DFT results

At the BLYP+D3 level, neutral V_Zn (site 2 of 2) in Mg4Zn3O7 (C2/m, no. 12) (56-atom cell, from the pure elements) (remark: doubtful: it includes the strain energy of another functional's geometry) shows a ΔE_f of 4.80 eV.
According to PBE, La_Ba in BaPd2P2 (P4/mmm, no. 123) (12.5% La) has a mean density of states in a window of roughly ±0.4 eV centred on E_F of 0.355 states/eV per atom.